Relaxed structures from a DFT study of NH3 adsorbed on Ir(100)

They can include metastable forms and reference structures, such as a clean host or a free molecule. Learned potentials proposed many of the starting structures, and made any amorphous part.

A slab (H3Ir80N), relaxed in rev-vdW-DF2 with the first 48 atoms held:
84
Lattice="10.9144 0 0 0 10.9144 0 0 0 22.5" pbc="T T F"
Ir 0 0 6
Ir 2.729 0 6
Ir 5.457 0 6
Ir 8.186 0 6
Ir 0 2.729 6
Ir 2.729 2.729 6
Ir 5.457 2.729 6
Ir 8.186 2.729 6
Ir 0 5.457 6
Ir 2.729 5.457 6
Ir 5.457 5.457 6
Ir 8.186 5.457 6
Ir 0 8.186 6
Ir 2.729 8.186 6
Ir 5.457 8.186 6
Ir 8.186 8.186 6
Ir 1.364 1.364 7.929
Ir 4.093 1.364 7.929
Ir 6.822 1.364 7.929
Ir 9.55 1.364 7.929
Ir 1.364 4.093 7.929
Ir 4.093 4.093 7.929
Ir 6.822 4.093 7.929
Ir 9.55 4.093 7.929
Ir 1.364 6.822 7.929
Ir 4.093 6.822 7.929
Ir 6.822 6.822 7.929
Ir 9.55 6.822 7.929
Ir 1.364 9.55 7.929
Ir 4.093 9.55 7.929
Ir 6.822 9.55 7.929
Ir 9.55 9.55 7.929
Ir 0 0 9.859
Ir 2.729 0 9.859
Ir 5.457 0 9.859
Ir 8.186 0 9.859
Ir 0 2.729 9.859
Ir 2.729 2.729 9.859
Ir 5.457 2.729 9.859
Ir 8.186 2.729 9.859
Ir 0 5.457 9.859
Ir 2.729 5.457 9.859
Ir 5.457 5.457 9.859
Ir 8.186 5.457 9.859
Ir 0 8.186 9.859
Ir 2.729 8.186 9.859
Ir 5.457 8.186 9.859
Ir 8.186 8.186 9.859
Ir 1.363 1.367 11.817
Ir 4.095 1.367 11.817
Ir 6.83 1.356 11.834
Ir 9.543 1.357 11.833
Ir 1.366 4.095 11.819
Ir 4.091 4.094 11.819
Ir 6.818 4.091 11.816
Ir 9.553 4.091 11.817
Ir 1.366 6.819 11.819
Ir 4.091 6.82 11.819
Ir 6.818 6.823 11.816
Ir 9.553 6.823 11.817
Ir 1.363 9.547 11.817
Ir 4.095 9.547 11.817
Ir 6.83 9.558 11.834
Ir 9.544 9.557 11.832
Ir 0.021 0 13.634
Ir 2.729 0 13.635
Ir 5.437 0 13.634
Ir -0.001 2.728 13.642
Ir 2.728 2.729 13.641
Ir 5.457 2.729 13.642
Ir 8.186 2.749 13.634
Ir 0 5.457 13.641
Ir 2.729 5.457 13.64
Ir 5.457 5.457 13.641
Ir 8.185 5.457 13.635
Ir -0.001 8.186 13.642
Ir 2.728 8.186 13.641
Ir 5.457 8.186 13.642
Ir 8.186 8.165 13.634
Ir 8.184 -0.001 13.734
N 8.235 10.912 15.877
H 7.278 0.011 16.244
H 8.736 0.826 16.211
H 8.714 10.069 16.209
